DFT results

Task: estimate the DFT-PBE result for rhombohedral Cs₄Sb₂Sr (R3̄m).
Answer: crystallographic density D_x 3.12 g/cm^3, ΔE vs. competing phases 177 meV atom⁻¹, atomization energy per atom 1.79 eV per atom and electronic DOS g(E_F) 0.19 per eV per atom

Q: What does optB86b-vdW give for orthorhombic BaSTe₂ (Cmcm)?
A: The crystallographic density D_x is 5.47 g/cm^3 and the electronic DOS g(E_F) is 0.831 per eV per atom.

Q: What does DFT-r2SCAN give for tetragonal K₂Li₄S₃ (I4/mmm)?
A: The crystallographic density D_x is 1.92 g/cm^3 and the atomization energy per atom is 3.32 eV per atom.

Task: estimate the DFT-r2SCAN result for orthorhombic NiSc₃Si₆ (Immm) (spin polarization neglected).
Answer: crystallographic density D_x 3.72 g/cm^3, atomization energy per atom 5.10 eV per atom and electronic DOS g(E_F) 0.24 per eV per atom

Task: estimate the DFT-r2SCAN result for ThZrC2 (I41/amd) (no spin).
Answer: crystallographic density D_x 8.94 g/cm^3, atomization energy per atom 7.26 eV per atom and electronic DOS g(E_F) 0.20 per eV per atom

Q: What does DFT-PBE give for orthorhombic BaTe₄U₂ (Cmcm)?
A: The crystallographic density D_x is 7.31 g/cm^3, the ΔE vs. competing phases is 46 meV atom⁻¹, the atomization energy per atom is 4.37 eV per atom and the electronic DOS g(E_F) is 1.39 per eV per atom.

Task: estimate the DFT-r2SCAN result for Zr5CuBi3 (P63/mcm).
Answer: crystallographic density D_x 9.66 g/cm^3, ΔE vs. competing phases -78 meV atom⁻¹, atomization energy per atom 4.84 eV per atom and electronic DOS g(E_F) 0.50 per eV per atom

Q: What does r²SCAN+U give for orthorhombic barium ferrate (Pnma)?
A: The crystallographic density D_x is 4.69 g/cm^3 and the ΔE vs. competing phases is 122 meV atom⁻¹.

Task: estimate the r²SCAN+rVV10 result for trigonal CoCs₂F₆Li (P3̄m1).
Answer: crystallographic density D_x 4.67 g/cm^3, ΔE vs. competing phases -32 meV atom⁻¹ and atomization energy per atom 4.20 eV per atom

Task: estimate the r²SCAN+rVV10 result for CsRuBr6 (R-3m).
Answer: crystallographic density D_x 4.60 g/cm^3, ΔE vs. competing phases 44 meV atom⁻¹ and atomization energy per atom 2.79 eV per atom

Task: estimate the DFT-PBE result for orthorhombic Al₂CoLu₂ (Immm).
Answer: crystallographic density D_x 7.83 g/cm^3, atomization energy per atom 4.40 eV per atom and electronic DOS g(E_F) 0.62 per eV per atom

Task: estimate the DFT-r2SCAN result for RuPt3 (Pm-3m).
Answer: crystallographic density D_x 18.93 g/cm^3, ΔE vs. competing phases 53 meV atom⁻¹, atomization energy per atom 5.80 eV per atom and electronic DOS g(E_F) 0.96 per eV per atom

Task: estimate the DFT-r2SCAN result for hexagonal FeLa₃Sb₂Y₃ (P6̄2m).
Answer: crystallographic density D_x 5.96 g/cm^3, ΔE vs. competing phases 22 meV atom⁻¹, atomization energy per atom 4.45 eV per atom and electronic DOS g(E_F) 0.43 per eV per atom

Task: estimate the r²SCAN+U result for cubic Ba₂CoO₆W (Fm3̄m).
Answer: crystallographic density D_x 7.59 g/cm^3 and ΔE vs. competing phases -44 meV atom⁻¹

Task: estimate the DFT-PBE result for tetragonal AsCoPaSb (P4/nmm).
Answer: crystallographic density D_x 10.14 g/cm^3, ΔE vs. competing phases 44 meV atom⁻¹, atomization energy per atom 5.05 eV per atom and electronic DOS g(E_F) 0.75 per eV per atom

Task: estimate the r²SCAN+U result for triclinic HfMoO₆Pb₂ (P1̄).
Answer: crystallographic density D_x 9.63 g/cm^3 and ΔE vs. competing phases 31 meV atom⁻¹